Computed values

WCu (Cmme, No. 67) / DFT-LDA / density of states at the Fermi level 0.536 states/eV per atom / average band velocity magnitude at E_F 5.869 10⁵ m/s
Si2GeC (P3m1) / r²SCAN+SOC / density of states at the Fermi level 0.179 states/eV per atom / average band velocity magnitude at E_F 4.591 10⁵ m/s
NbMoSe3S (P3m1), +1.5% biaxial strain in the (0001) plane / r²SCAN+rVV10 / density of states at the Fermi level 0.496 states/eV per atom
ThCr2Si2-type BaPd₂As₂ / DFT (PBEsol) / density of states at the Fermi level 0.429 states/eV per atom
PtNi₃Ge₄ (Pm, No. 6), (001)-plane biaxial strain: +3% / vdW-DF-cx / density of states at the Fermi level 0.307 states/eV per atom
Hg6PAs3 (R-3m) / DFT (PBE) / density of states at the Fermi level 0.429 states/eV per atom
AuSbS₂ (C2/m, No. 12) / r2SCAN meta-GGA / density of states at the Fermi level 0.202 states/eV per atom / average band velocity magnitude at E_F 7.891 10⁵ m/s
Hf3NbC4 (Pm-3m), at 8 GPa / DFT-LDA (remark: doubtful) / density of states at the Fermi level 0.197 states/eV per atom
MgTiAgTl (F4̄3m, No. 216) / r2SCAN meta-GGA / density of states at the Fermi level 0.653 states/eV per atom / average band velocity magnitude at E_F 3.030 10⁵ m/s
NiSiN₂ (P3m1, No. 156), +1.5% [112̄0]/[0001] shear strain / DFT (PBE) / density of states at the Fermi level 0.598 states/eV per atom / average band velocity magnitude at E_F 2.539 10⁵ m/s
Fe2Cu2InAl (P-6m2) / DFT (PBE) / density of states at the Fermi level 0.995 states/eV per atom / spin polarisation of the electronic states near the Fermi level -64.57 % / maximum local spin moment 2.404 μ_B
MnCo (P4/mmm, No. 123) / WC / density of states at the Fermi level 1.069 states/eV per atom / average band velocity magnitude at E_F 3.594 10⁵ m/s / spin polarisation of the electronic states near the Fermi level 31.98 % / maximum local spin moment 0.821 μ_B
V₂CO (R3̄m, No. 166), external pressure of 1.5 GPa / r2SCAN meta-GGA / density of states at the Fermi level 0.477 states/eV per atom / average band velocity magnitude at E_F 4.402 10⁵ m/s
HfTiN2 (Pmmn), +1.2% shear strain between [010] and [001] / DFT (PBE) / density of states at the Fermi level 0.303 states/eV per atom / energy difference ΔE with respect to the unstrained lattice 0.417 meV atom⁻¹ / shearing stress (τ) 1.049 GPa
Au7Ag (Pmmm), +1.5% uniaxial strain along [001], other dimensions held / PBE+D3(BJ)+SOC / density of states at the Fermi level 0.326 states/eV per atom
L11 NiCu (R-3m), at 6 GPa / r²SCAN+rVV10 / density of states at the Fermi level 0.720 states/eV per atom / average band velocity magnitude at E_F 4.198 10⁵ m/s
InGaBi2 (R3m) / DFT (PBE) / density of states at the Fermi level 0.125 states/eV per atom
LuZrPtAu₃ (Cm, No. 8) / DFT (PBEsol) / density of states at the Fermi level 0.364 states/eV per atom
germanium antimonide (GeSb) (F4̄3m, No. 216) / DFT-LDA / density of states at the Fermi level 1.166 states/eV per atom / average band velocity magnitude at E_F 4.702 10⁵ m/s
RuMoP (P6̄2m, No. 189) / DFT (PBEsol) / density of states at the Fermi level 0.779 states/eV per atom
Te (Pm-3m) / r²SCAN+D3(BJ) / density of states at the Fermi level 0.546 states/eV per atom / average band velocity magnitude at E_F 16.12 10⁵ m/s
Ta₂NbSi₆ (C222, No. 21), (001)-plane biaxial strain: -0.5% / DFT (PBE) / density of states at the Fermi level 0.360 states/eV per atom / energy difference ΔE with respect to the unstrained lattice 0.983 meV atom⁻¹ / average in-plane stress (tensile positive) -2.088 GPa
TaInB4 (Pmmm) / r²SCAN+SOC / density of states at the Fermi level 0.243 states/eV per atom
Cu₅AgSn₂ (Pmm2, No. 25), fixed Cu₅NiSn₂ cell / DFT (PBEsol) / density of states at the Fermi level 0.272 states/eV per atom